First-principles data

Task: estimate the r²SCAN result for NbW2CN2 (Cm).
Answer: e-ph coupling constant 0.500 and electron MFP at 300 K 7.353 nm

Task: estimate the PBEsol result for orthorhombic NiSi (Pnma) (+3% biaxial strain in the (001) plane).
Answer: e-ph coupling constant 0.219 and electron MFP at 300 K 14.59 nm